DFT results

1. α-cristobalite SiO₂(101) surface with 4.9 single silanol groups per nm², loss peak (mostly the O-H stretch of hydrogen-bonded OH bonded to Si; the lower in wavenumber of 2 such) in the infrared difference spectrum (after less before, reacting groups only, field normal to the surface, 20 cm-1 line width) of the step Hf-O-H* + TiCl4 → Hf-O-TiCl3* + HCl (earlier: HfCl4 binds at O-H and loses Cl as HCl, then H2O replaces the grafted group's Cl with OH, releasing HCl (three times)), in-plane cell area of 1.6 nm²: r2SCAN+rVV10 (remark: not checked against measurements; the product may have lower forms) infrared intensity lost (per cell, as that of one line of the same height) 71 km/mol